First-principles data

Compound  Symmetry  Method  Electronic DOS in a window of about ±0.2 eV centered on the Fermi energy [states/eV per atom]
SrLaIr<sub>2</sub>P<sub>2</sub>  P-3m1  WC  0.792
VNi<sub>5</sub>  Cmmm  PBEsol+SOC  1.075